When MgTi2B6 (P6/mmm) is calculated with PBEsol, the heat of formation is -0.75 eV/atom.